formula; symmetry; case; method; remark; result
high-temperature clinoenstatite (MgSiO3); C2/c; Al on Mg's site, site 4e at 0 0.1 0.25, in the growth that favours it most; r2SCAN with HSE06 band edges; -; "formation energy with Fermi level at valence band top (charge +1) -3.65 eV; formation energy with Fermi level at valence band top (charge -1) 7.85 eV"
orthorhombic ZnSb; -; substitutional As impurity at the Sb site, at the chemical potential limit most favorable to the defect; r2SCAN with HSE06 band edges; further charges may be stable; "formation energy with Fermi level at valence band top (charge 0) 0.36 eV; formation energy with Fermi level at valence band top (charge -2) 1.56 eV"
Co₄Cu₃CaO₁₂; Im-3; -; r2SCAN+U; -; "nearest neighbours (Cu–O) 1.83 Å; nearest neighbours (Co–O) 1.90 Å; nearest neighbours (Ca–O) 2.52 Å"
monoclinic Ga₂S₃; -; substitutional Sn impurity at the Ga site, 4a position with (x, y, z) = (0, 0.07, 0); r2SCAN with HSE06 band edges; -; "zero phonon line (hole capture at charge 0) 1.75 eV; relaxation energy (hole capture at charge 0) 0.72 eV; mean phonon energy (hole capture at charge 0) 29 meV; lower bound on the Huang Rhys factor (hole capture at charge 0) 24.5; classical barrier to nonradiative capture (hole capture at charge 0) 0.37 eV; emission peak if radiative (hole capture at charge 0) 1.03 eV"
SnSiS₃(110); P2₁/c; terminated by Sn over 3 S, from the bulk band edges; r2SCAN+rVV10; -; ionization potential 5.81 eV
PdK₂RbF₅(101); P4/mbm; terminated by F (out of RbPdF) over F, K, K and F, from the bulk band edges; hybrid DFT (HSE06); -; electron affinity 2.94 eV
KRh2P2; I4/mmm; (101) surface, ending in half a plane of K over Rh; DFT (r2SCAN); -; work function 3.27 eV
Cu₃AgO₂(01-15); R-3m; terminated by half a plane of AgCu over O, from the bulk band edges; DFT (r2SCAN); -; electron affinity 4.36 eV
AlLaBaO₄(001); P2₁2₁2₁; terminated by La over O, from the bulk band edges; DFT (r2SCAN); -; electron affinity -0.56 eV
TiNi₂O₄(110); Fd-3m; terminated by half a plane of NiO₂ over NiTiO₂; r2SCAN+U; -; "outer atoms move out from slab middle (O) -0.29 Å; outer atoms move out from slab middle (Ni) -0.31 Å"
anatase TiO₂; -; substitutional Ce impurity at the Ti site, at the chemical potential limit most favorable to the defect; r2SCAN with HSE06 band edges; -; formation energy with Fermi level at valence band top (charge 0) 1.95 eV
InTeO₃Cl; P2₁/c; neutral Cl vacancy, Cl-rich growth conditions; r2SCAN+rVV10; -; "unrelaxed formation energy 3.94 eV; change of net moment 1 μB"
AgPtMg₂Ba(101); I4mm; terminated by Mg over Ag; DFT (r2SCAN); -; work function 3.53 eV
NaBS₂; R-3c; S vacancy, Wyckoff position 18e at (0.24, 0, 0.25); r2SCAN with HSE06 band edges; further charges may be stable; emission width at 300 K (hole capture at charge 0) 0.65 eV
Ga₃InSb₄; P-43m; migration of the Sb vacancy, ion charge: -3, path: the easiest; r2SCAN+rVV10 on a learned potential's paths; The learned potential, which has no notion of charge, moved In far from its site beside the vacancy, and DFT started from that form. A charged vacancy may lie lower without that move, so the barrier may be far off; migration barrier 1.75 eV
AgInSe₁.₂₅S₀.₇₅; I-42d; disordered solid solution; r2SCAN+rVV10; -; volume 26.2 Å³ per atom
MgCrO4; Cmcm; -; DFT (r2SCAN); -; "energy above hull 0.0 meV/atom; cohesive energy 5.04 eV/atom; density 3.22 g/cm³"
Al2Si2O7; C2/m; interstitial H; hybrid DFT (HSE06); The perfect crystal gains by a distortion that a defect or a carrier set off in another calculation, so it is probably unstable at 0 K, and these numbers are for the undistorted form; "transition level above valence band (+1/-1) 4.96 eV; transition level below conduction band (+1/-1) 2.33 eV"
melilite-type Be₂Pr₂GeO₇(100); -; terminated by O over Pr, from the bulk band edges; DFT (r2SCAN); 4f levels left out; electron affinity 0.76 eV
RuFe₃Sr₄O₁₂(001); P4/mmm; terminated by Sr₂O₂ over Fe₂O₄; DFT (r2SCAN); -; work function 2.89 eV
CdTlBr₃(101); Pnma; terminated by Tl over Br, Tl, Br, Br and Cd, from the bulk band edges; r2SCAN+rVV10; -; ionization potential 5.12 eV
Zr3TiO8; I-42m; Cl on O's site, site 8i at 0.22 0.22 0.41; hybrid DFT (HSE06); -; "transition level above valence band (+1/0) 4.13 eV; transition level below conduction band (+1/0) 1.00 eV"
MgCaP₂O₇; P-1; interstitial O; r2SCAN with HSE06 band edges; -; emission width at 300 K (electron capture at charge -1) 1.06 eV
Cd₃Te₂Se; Cc; antisite Se on the Cd sublattice, 4a position with (x, y, z) = (0.0, 0.24, 0.52); r2SCAN+rVV10 with HSE06 band edges; further charges may be stable; "zero phonon line (electron capture at charge +1) 1.21 eV; relaxation energy (electron capture at charge +1) 0.50 eV; mean phonon energy (electron capture at charge +1) 15 meV; lower bound on the Huang Rhys factor (electron capture at charge +1) 33.4; classical barrier to nonradiative capture (electron capture at charge +1) 0.26 eV; emission peak if radiative (electron capture at charge +1) 0.72 eV"
CdAl4P4Se; R3m; neutral Al vacancy, site 3a at 0 0 0.59, Al-rich; DFT (r2SCAN); ends as Se on Al's site beside a vacancy of Se; "unrelaxed formation energy 5.45 eV; change of net moment 1 μB"
wurtzite AlN; P63mc; interstitial H next to interstitial H; PBE0; -; "transition level above valence band (+2/0) 2.68 eV; transition level above valence band (0/-2) 4.59 eV"
Ti₄NiS₈(20-1); C2/m; terminated by half a plane of Ni over 4 S; DFT (r2SCAN); -; work function 5.18 eV
Ru₂CaGe₂; I4/mmm; dilute-limit Nb incorporation; DFT (r2SCAN); it replaces Ge; "heat of solution at saturation 1.11 eV; change of volume 5.2 Å³ per solute atom"
Cu2ScGaO4; P-3m1; Zr on Sc's site, in the growth that favours it most; r2SCAN with HSE06 band edges; -; "formation energy with Fermi level at valence band top (charge +1) 0.05 eV; formation energy with Fermi level at valence band top (charge 0) 2.52 eV"
h-BN; P6₃/mmc; defect pair of a H interstitial defect and a H interstitial defect; hybrid DFT (HSE06); -; "net spin moment (charge 0) 0 μB; net spin moment (charge -2) 0 μB"
Pd₂Ta₃(001); I4/mmm; terminated by Pd over Ta; DFT (r2SCAN); -; surface energy 1.83 J/m²
C₈H₉CoNO₆(010); P-1; terminated by H over H, O and H, from the bulk band edges; hybrid DFT (HSE06); -; ionization potential 5.83 eV